First-principles data

crystal; symmetry; theory; result
orthorhombic Cs2GeCl2F2; Pnma, #62; r2SCAN+rVV10; calculated minimum direct energy gap 4.97 eV
tetragonal PtCs2Te4Se12; P-4b2, #117; DFT-HSE06; calculated minimum direct energy gap 1.16 eV
tetragonal niobium tetrafluoride; I4/mmm, #139; DFT-HSE06; "calculated minimum direct energy gap 2.70 eV; bandgap calculated with spin–orbit coupling (SOC) 2.51 eV"
Si(SeO3)2; P42/m; HSE06+D3; "calculated minimum direct energy gap 5.66 eV; density ρ 3.01 g/cc; energy relative to the most stable decomposition products 167 meV per atom"
monoclinic molybdenum dichloride dioxide; C2/m, #12; DFT-HSE06; "calculated minimum direct energy gap 2.99 eV; bandgap calculated with spin–orbit coupling (SOC) 2.98 eV"
rhombohedral cesium niobate; R-3, #148; DFT-HSE06; "calculated minimum direct energy gap 5.38 eV; bandgap calculated with spin–orbit coupling (SOC) 5.29 eV; density ρ 4.95 g/cc; energy relative to the most stable decomposition products 46 meV per atom"
monoclinic Al2Cs2GeTeO9; P21/m, #11; DFT-HSE06; "calculated minimum direct energy gap 4.99 eV; density ρ 4.75 g/cc; energy relative to the most stable decomposition products 3 meV per atom"
NbVO5; Cm; r2SCAN+rVV10; calculated minimum direct energy gap 2.33 eV
CsRbZnTiO4; I-4; DFT-r2SCAN; calculated minimum direct energy gap 4.68 eV
cubic sodium bromate; P213, #198; r2SCAN+rVV10; calculated minimum direct energy gap 5.14 eV
suanite (magnesium pyroborate); -; DFT-HSE06; calculated minimum direct energy gap 7.30 eV
PbHf(BO3)2; R-3; DFT-HSE06; "calculated minimum direct energy gap 5.77 eV; bandgap calculated with spin–orbit coupling (SOC) 4.98 eV"
vacancy-ordered double perovskite Cs2TeBr6; Fm-3m; DFT-HSE06; calculated minimum direct energy gap 2.81 eV
orthorhombic Pt3Rb2S4; Fmmm, #69; DFT-HSE06; calculated minimum direct energy gap 2.58 eV
monoclinic Be2TeO5; C2/c, #15; DFT-HSE06; "calculated minimum direct energy gap 4.65 eV; bandgap calculated with spin–orbit coupling (SOC) 4.55 eV"
rhombohedral WSb6O12; R-3, #148; DFT-HSE06; calculated minimum direct energy gap 3.64 eV